Calculated properties

formula	space group	system	theory	remark	result
SiH3SiH2(a) → SiH3(a) + SiH2(a) on the tungsten (110) surface	-	-	RPBE//rev-vdW-DF2	not checked against measurements; an adsorbate has partly split	reaction energy E_rxn, non-interacting separate adsorbates -0.16 eV
HfN	Fm-3m	Li diffusing by the vacancy mechanism, on Hf's site, paired with a vacancy of Hf, rich limits set by the pure elements or spontaneous vacancies, ignoring other compounds	RPBE on r2SCAN geometries	the same calculation in r2SCAN missed its lab check; diffusion in real samples may be far faster	diffusion activation energy at the equilibrium vacancy concentration under Hf-rich conditions 4.17 eV; diffusion activation energy at the equilibrium vacancy concentration under N-rich conditions 3.40 eV
OH-terminated a-MoO3 (4.1 OH/nm²) as a model for molybdenum native oxide	-	reaction [C4H9O3P]H* + MoO2Cl2 → [C4H9O3P]MoO2Cl* + HCl at a full inhibitor layer of butylphosphonic acid (bound by BuPO3H2 + OH* → PC4H10O3* + H2O; 3.4 per nm²), less one molecule per cell,, 1.46 nm² cell	ωB97M-V//r2SCAN+rVV10	not checked against measurements; a structure isn't fully relaxed; one patch of a glass that a learned potential made; the reference layer relaxed to a lower form	E(separated products) − E(separated reactants) -0.38 eV
amorphous InGaZnO4	-	O atom (of a hydroxyl; neighbours Ga at 1.87 Å (which has 4 O), Zn at 2.09 Å (4 O), Zn at 2.09 Å (4 O); H at 1.000 Å; 1.0 Å from the defect) at interstitial H (charge +1; as a hydroxyl; nearest metals Ga at 2.5 Å, Zn at 2.5 Å, Zn at 2.5 Å, Zn at 2.6 Å and Ga at 3.0 Å)	LAK ΔSCF on r2SCAN geometries	a learned potential made the glass; without the cell's charged background, about 0.2 eV higher per unit of positive charge	ΔBE(O 1s) relative to the O mean in the defect-free film 2.20 eV
SiBr4 on the bare CoSi2(111) surface, terminated by a complete Si-Co-Si trilayer	-	coverage 0.91 per nm², reacted: split into SiBr2 (on Co and Si) and 2 × Br (on Co and Si), 2 Br-Si bonds opened	vdW-DF2	not checked against measurements; other products may be lower	reactive adsorption energy from the gas (negative if exothermic) -0.78 eV
pristine α-Al2O3(0001)	-	C atom (in C5HF6O2; bonded to H and 2 C) of reacted hexafluoroacetylacetone (enol) (split into C5HF6O2 (on Al) and H (on O)), coverage 0.73 per nm²	r2SCAN ΔSCF on r2SCAN+rVV10 geometries	not checked against measurements; other products may be lower	initial-state part of the C 1s shift (relative to C bonded to H and 2 C in gaseous Hhfac) 0.13 eV
the reaction Ta(CH3NCH2)(N(CH3)2)4* → Ta(N(CH3)2)4* + CH3NCH2* on Al-terminated Al3Ta(110)	-	-	r2SCAN+rVV10//rev-vdW-DF2	the same calculation in rev-vdW-DF2 missed its lab check	intrinsic activation energy of the surface step, from the adsorbed reactant 1.06 eV
Ti(NMe2)4 adsorbed on bare Ge(100), with buckled dimers (p(2×2))	-	coverage 0.78 per nm², intact	ωB97M-V//r2SCAN+rVV10	the same calculation in r2SCAN+rVV10 missed its lab check	adsorption energy E_ads (negative = exothermic) -2.35 eV
AlCu3	Pmmn	Al_Cu-V_Cu pair, with the a axis shorter than b	r2SCAN meta-GGA	not checked against measurements; a lower path may exist	ΔVm (c axis) 2.7 Å3; Vineyard attempt frequency along c 5.2 THz; modulus of the saddle-point imaginary phonon frequency for c-axis migration 2.6 THz
zinc-blende AlAs	-	substitutional Ta on the Al site	HSE06 hybrid DFT	-	highest thermodynamically stable charge state 2 e; lowest stable defect charge state 0.00 e
wurtzite AlN	P6_3mc	interstitial O diffusion, path: the lowest for long-range travel within one plane, charge -2	r2SCAN meta-GGA	not checked against measurements	Em 1.17 eV; migration volume (positive if pressure raises the barrier) 2.5 Å3; ∂Em/∂ε_biax in the (001) plane, tensile strain positive -74 meV/%; lowest (signed) strain coefficient of the migration energy among orientations, under uniaxial tension along [100] -81 meV/%; highest change in migration barrier per unit tensile strain over all orientations, uniaxial stress along [100] 27 meV/%
Ge on In's site beside a vacancy of Se in free-standing monolayer InSe	-	-	rev-vdW-DF2	a lower bound, as the guest's own compounds aren't counted; not checked against measurements	formation energy of the neutral defect under In-rich conditions, with μ_Ge referenced to diamond-structure Ge 1.94 eV; formation energy of the neutral defect under Se-rich conditions, with μ_Ge referenced to diamond-structure Ge 1.94 eV
Si(OEt)4 adsorbed on hydroxylated monoclinic ZrO2(-111), with 4.5 bridging OH per nm²	-	coverage 0.75 per nm², intact	r2SCAN+rVV10	a bond of the surface opens	substrate deformation energy E_def,sub 0.71 eV; molecular deformation energy on adsorption 2.83 eV; interaction energy of the deformed adsorbate and surface -6.08 eV; E_ads,nl (nonlocal dispersion part of the adsorption energy) -0.98 eV
aq. reaction producing SiF(CH3)2(OSiH3) + SiH3(OH) from Si(CH3)2(OSiH3)2 + HF	-	undissociated molecules at 1 mol/L in pure water, no explicit solvent	ωB97M-V/SMD//B3LYP-D4	checked against only a few measurements; the continuum hydrates HF too weakly	ΔG of reaction (25 °C) -33.5 kJ mol⁻¹; ΔrE (electronic) -27.9 kJ mol⁻¹
the gas-phase dissociative ionization e⁻ + AlCl(NH2)2 → AlCl(NH2) + NH2⁺ + 2 e⁻	-	-	ωB97M-V//ωB97X-D3(BJ)	not checked against measurements	thermodynamic threshold energy at 0 K 15.77 eV
bixbyite In2O3(111) slab with 13.5 H adatoms per nm² on its originally bare surface	-	reaction 1/2 H2(g) → H(surface), 1.78 nm² cell	HSE06//r2SCAN+rVV10	not checked against measurements; a rebuilt layer, which a real surface needn't reach; electrons probably enter the slab's conduction band, so it's sensitive to the cell and method; its electronic state is in doubt	mean reaction energy between zero coverage and this coverage -0.18 eV; average reaction energy from 10.1 per nm² to this coverage 0.27 eV